Within GGA-PBEsol, a neutral As interstitial in rock-salt ScAs (Fm-3m) (32-atom cell) is found to have a DOS within ~0.4 eV of E_F of 0.297 states/eV per atom. Within PBE+D3(BJ), Ti2N2ClBr (Pmm2) is found to have a calculated direct band gap of 0.593 eV.